compound	case	functional	remark	vertical emission energy if radiative (hole capture at charge -2) [eV]	vertical photoionization energy (hole release from charge -1) [eV]
monoclinic HfO2	Mn substitutional on Hf, net spin moment: 4 μB for charge -1, 5 μB for charge -2	HSE06	the host also self-traps holes; such energies were too low in their lab check	1.46	4.46